{"compound": "KAgSe", "space_group": "P4/nmm", "method": "strained cells' stresses (r²SCAN+rVV10)", "longitudinal elastic constant cl (input to AMSET) [GPa]": 54}
{"compound": "Zr₂Zn", "space_group": "I4/mmm, #139", "system": "(100) facet", "method": "r²SCAN+rVV10", "electron work function [eV]": 3.7}
{"compound": "RbCO₂N₃", "space_group": "Pm, #6", "method": "r2SCAN", "electron effective mass [m0]": 2.96}
{"compound": "cubic BaMoO₃", "system": "double counting: following, kelvin: 600", "method": "r²SCAN+DMFT at 600 K, paramagnetic", "DMFT-calculated electronic gap of the paramagnet [eV]": 0.0}